{"compound": "amorphous In2O3", "system": "O atom (of a hydroxyl; neighbours In at 2.16 Å (which has 5 O), In at 2.33 Å (5 O), In at 2.34 Å (6 O); H at 0.967 Å; 0.97 Å from the defect) at interstitial H (charge +1; as a hydroxyl; nearest metals In at 2.7 Å, In at 2.7 Å, In at 2.7 Å, In at 2.8 Å and In at 2.9 Å), 1 eV broadening, energy scale calibrated to ZnO's measured peak", "method": "r2SCAN with half a core hole", "remark": "such values missed their lab check; a learned potential made the glass", "rising-edge energy at 0.25 Mb in the O K-edge absorption spectrum [eV]": 533.08, "intensity-weighted mean energy of the O K-edge absorption (528–548 eV) [eV]": 539.84, "O K-edge XAS peak position (only peak) [eV]": 538.8}
{"compound": "a-InZnO (In:Zn = 1:1)", "system": "O atom (neighbours Zn at 2.16 Å (which has 4 O), Zn at 2.27 Å (4 O), In at 2.30 Å (5 O), In at 2.35 Å (6 O), In at 2.40 Å (6 O)), quenched, defect-free, sample ID 4, 1 eV broadening applied, energy calibrant: measured ZnO peak", "method": "LAK with a full core hole on r2SCAN geometries", "remark": "such values missed their lab check; a learned potential made the glass", "rising-edge energy at 0.25 Mb in the O K-edge absorption spectrum [eV]": 531.11, "intensity-weighted mean energy of the O K-edge absorption (528–548 eV) [eV]": 537.48, "O K-edge XAS peak position (1st of 2 peaks) [eV]": 532.7, "O K-edge absorption peak energy (2nd of 2 peaks) [eV]": 536.8}